Simulation summary

crystal	system	functional	remark	quadrupole coupling C_Q of ¹⁷O [MHz]
low-density amorphous structure of InGaZnO₄ at 4.75 grams per cubic centimetre	O atom (bonded to 3 In; 3.70 Å from the defect) at interstitial H (charge -1; as H on metal; nearest metals Ga at 1.6 Å, In at 2.6 Å, Zn at 2.7 Å, In at 3.4 Å and Ga at 3.6 Å)	HSE06 on r2SCAN geometries	such values missed their lab check; a learned potential made the glass; usually not the lowest form at this charge	5.37